amorphous SiO2 with a surface OH density of 4.1 nm⁻², band of the Si-O stretch of OH bonded to Si (mixed with the motion of the slab's own bonds; the higher in wavenumber of 2 such; one mode per cell) at the reacting site before the step O-H* + SiCl4 → O-SiCl3* + HCl, 1.5 nm² per periodic cell by r2SCAN+rVV10 (remark: such values missed their lab check in r2SCAN+rVV10; one small patch, and a learned potential made the glass) → harmonic frequency 964 cm-1, harmonic wavenumber ν̃ of the deuterated analogue (D instead of H) 944 cm-1
O at the coincidence interface of Cu(111) with O-terminated α-quartz SiO2(0001), substituting for Cu 1.4 Å from the interface plane, one solute atom per 0.66 nm², matched at 4:1 surface cells, rotated by 0°, SiO2 strained by 2.8% and 2.8% by r2SCAN (remark: not checked against measurements; an idealized interface, with no sites tried inside the SiO2) → energy change on moving the solute from an interstitial site in bulk Cu to the segregation site -0.88 eV
dissociative ionization of gas-phase CF3OCF=CF2 by electron impact to give F⁺ + CF3OCCF2 + 2e⁻, parent molecule: perfluoro(methyl vinyl ether) by PBE0-D3(BJ)//ωB97X-D3(BJ) → thermochemical reaction threshold ΔE(0 K) 22.59 eV
the reaction TiCl4* + SiH3* → TiCl3* + SiH3Cl* on Si-terminated C49-TiSi2(021) (axes a < c < b) by rev-vdW-DF2 (remark: this method puts whole depositions too far uphill; the surface itself rearranges) → ΔE_rxn (species adsorbed separately) -0.10 eV
CHNH* dissociation into CH* and NH* on Mo(321) by rev-vdW-DF2 (remark: this method missed its lab check) → activation barrier relative to the adsorbed reactant 0.54 eV
wurtzite gallium mononitride (space group P6_3mc), boron on the gallium site, charge +1, spin 1/2, about C3v symmetry, nucleus: Ga with 4 N at 1.93 to 2.05 Å, 5.2 Å from the atom with the most spin, mean of 3 alike by DD-PBE0 on HSE06 geometries (remark: the isotropic part lacks core polarization) → isotropic hf interaction constant a of ⁶⁹Ga -8.09 MHz, Ga-69 dipolar hyperfine constant A_dip (A∥ = A_iso + 2A_dip) 1.10 MHz
SiH3OC(CF3)(CHC(CF3)(O)) adsorbed on the Rh(211) surface by RPBE//rev-vdW-DF2 (remark: the same calculation in rev-vdW-DF2 missed its lab check; some starts fell apart, so it may be short-lived) → adsorption energy ΔE_ads (exothermic negative) -0.46 eV, formation energy w.r.t. H2O(g), CH4(g), SiH4(g), HF(g) and H2(g) 10.86 eV
the gas-phase reaction SiCl3CH2CHCH2 → CH2CHCH2Cl + SiCl2 by ωB97M-V//PBE0-D3(BJ) (remark: this method missed its lab check on main-group barriers) → ΔH‡_298 (single step) 334.0 kJ/mol
monoanion [Cu(C2O4)(OH)(H2O)2]⁻ in water solution, square pyramidal, doublet, ligand bound by 2 carboxyl O; ligand, in any protonation state: oxalate by B3LYP-D4/C-PCM with no outer waters → O–H bond length for the most positively charged H 0.972 Å, zero-point vibrational energy 227.7 kJ/mol, coordination number of Cu 5
diamond cubic Si (space group Fd-3m), Zn on Si's site next to interstitial Li, charge -1, C3v symmetry by PBEsol at r2SCAN's lattice → Li–Zn bond length at the defect (64-site supercell, single k-point) 2.340 Å
hafnium zirconate (space group Pc), vacancy on the zirconium sublattice, polar orthorhombic phase, Hf and Zr in alternate (001) planes, charge -2, atom: O with 1 O at 1.49 Å and 1 Hf at 2.12 Å, 1.7 Å from the defect by r2SCAN → QTAIM atomic charge of O in the ground state -0.63 e, change in O Bader charge relative to the perfect crystal 0.69 e
isolated system of one neutral zinc atom and one neutral yttrium atom, lowest electronic state found, positive when Y carries the partial positive charge by scalar-relativistic r2SCAN → electric dipole moment μ(r = 0.6 Å) 3.87 D, electric dipole moment μ(r = 0.7 Å) 4.40 D, electric dipole moment μ(r = 0.8 Å) 4.93 D, electric dipole moment μ(r = 0.9 Å) 5.41 D, electric dipole moment μ(r = 1 Å) 5.77 D, electric dipole moment μ(r = 1.1 Å) 5.97 D
amorphous InGaZnO4 of low density (5.24 g/cm³), O atom (bonded to 3 Ga; 3.87 Å from the defect) at an O vacancy (charge 0; the missing O was bonded to 2 In and 1 Ga; nearest metals In at 1.7 Å, In at 1.8 Å, Ga at 2.2 Å, Ga at 2.9 Å and In at 3.4 Å) by r2SCAN (remark: not checked against measurements; a learned potential made the glass; with the core hole its sign may differ) → ΔE_B(O 1s, initial state) with respect to the pristine-film O average 0.11 eV, initial-state O 1s core-level binding energy shift relative to the same atom in the defect-free structure -0.53 eV
amorphous In-Ga-Zn oxide (In:Ga:Zn = 2:1:2), O atom (bonded to 1 In, 2 Ga and 1 Zn; to 1 In and 2 Ga without the defect; 2.07 Å from the defect) at interstitial H (charge -1; as a hydroxyl; nearest metals Zn at 2.3 Å, In at 2.5 Å, Zn at 2.5 Å, In at 2.6 Å and Ga at 2.7 Å) by LAK on r2SCAN geometries (remark: such values missed their lab check; a learned potential made the glass; it may ionize in a larger cell; metals trap two of the electrons, and in HSE06 such forms are almost never as stable as charge +1; includes a lasting rearrangement of the glass) → ¹⁷O quadrupole coupling C_Q (eQV_zz/h) 3.90 MHz
gas-phase negative ion formation via e⁻ + WHCl5 → WCl5⁻ + H by PBE0-D3(BJ)//ωB97X-D3(BJ) (remark: not checked against measurements) → thermochemical reaction threshold ΔE(0 K) -1.99 eV
copper dialuminide (space group I4/mcm), H_i diffusion, fastest diffusion direction [001], 1 bar H2, dilute limit assumed, tunneling and compound formation neglected by RPBE + harmonic transition-state theory on rescaled r2SCAN geometries and vibrations (remark: not checked against measurements; in at least one functional the barrier is too small to resolve; rough, as the barrier is comparable to kT) → log10 permeability in atoms/(m·s) at 100 °C 11.6, log10 permeability in atoms/(m·s) at 400 °C 14.7, log10 permeability in atoms/(m·s) at 800 °C 16.1
surface step CH3C(CH2)(CH3)NH2* + O* → CH3C(CH)(CH3)NH2* + OH* on the (0001) face of ruthenium by rev-vdW-DF2 (remark: not checked against measurements) → ΔE_rxn (species adsorbed separately) 0.40 eV
gaseous Si(NHMe), name: (methylamido)silicon by CCSD(T)//ωB97X-D3(BJ) (remark: not checked against measurements) → IE_v 6.69 eV, adiabatic IP 6.63 eV
gaseous ZnCl(NC4H8), NC4H8: pyrrolidino by PBE0-D3(BJ) → permanent electric dipole moment 2.35 D, energy of the highest occupied molecular orbital -6.15 eV, computed frontier orbital energy gap 5.27 eV, zero-point energy (ZPE) 315.1 kJ/mol, S° at T = 298 K 382 J/(mol K), harmonic IR peak position of the most intense band 2946 cm-1
gaseous FeF2(CO)4, name: tetracarbonyldifluoroiron by ωB97M-V//ωB97X-D3(BJ) (remark: a ground state's spin is unsure) → E(cation//cation) − E(cation//neutral) -0.99 eV, E(anion, rearranged minimum) − E(anion, neutral geometry) -1.13 eV
Ni4 Sn2 Sr1 (space group I4/mcm), r2SCAN-optimized geometry by HSE06 → ρ₀λ product along a (constant mean free path approximation) 19.0 ×10⁻¹⁶ Ω m², resistivity–mean free path product for transport along c, constant-λ approximation 10.1 ×10⁻¹⁶ Ω m², ρλ product (constant mean free path, from the direction-averaged conductivity) 14.7 ×10⁻¹⁶ Ω m²
amorphous MoO3, OH coverage 4.1 nm⁻² (native MoOx model), reaction Ru(dmbd)(CO)3 → C9H9O3Ru* + H* (by C-H scission; Ru(dmbd)(CO)3 = tricarbonyl(2,3-dimethylbutadiene)ruthenium), in-plane cell area 1.46 nm² by rev-vdW-DF2//r2SCAN+rVV10 (remark: r2SCAN+rVV10 missed its lab check on barriers; an electron probably moves on adsorption; from a constrained structure, not a true saddle; one patch of a glass that a learned potential made) → E_TS − E_IS, with the adsorbed state as initial state (IS) 1.46 eV
metathesis reaction MoO2Cl2 + Al(CH3)3 → MoO2(CH3)Cl + Al(CH3)2Cl in the gas phase by ωB97M-V//ωB97X-D3(BJ) (remark: not checked against measurements) → molar reaction enthalpy Δ_rH at T = 298 K -56.8 kJ/mol, Δ_rG(100 °C, 1 bar) -61.2 kJ/mol, Δ_rG(200 °C, 1 bar) -62.7 kJ/mol, Δ_rG(300 °C, 1 bar) -64.3 kJ/mol, Δ_rG(400 °C, 1 bar) -65.9 kJ/mol
m-hafnium(IV) oxide, complex formed by interstitial hydrogen and the oxygen self-interstitial, charge -1, atom: O with 1 H at 0.97 Å, 3 Hf at 2.17 to 2.37 Å and 6 O at 2.29 to 2.61 Å, part of the defect by PBEsol ΔSCF on r2SCAN geometries (remark: such values missed their lab check) → O 1s BE shift referenced to the mean over O sites in the pristine host 0.64 eV